DFT results

| Compound | Space group | System | Theory | Result |
|---|---|---|---|---|
| Co4PtNi4 intermetallic | I4/mmm, #139 | - | rMS-RPBEl | electronic density of states near the Fermi level (within about 0.2 eV) 0.847 states/eV per atom; spin polarisation near the Fermi level -62.63 %; largest on-site spin moment 1.903 μB |
| Ca2Al3Ga5 intermetallic | Amm2, #38 | under biaxial strain of +3% in the (010) plane, other dimensions fixed | PBEsol | electronic density of states near the Fermi level (within about 0.2 eV) 0.239 states/eV per atom; energy relative to the unstrained structure 15.11 meV/atom; average in-plane stress (tensile positive) 3.754 GPa |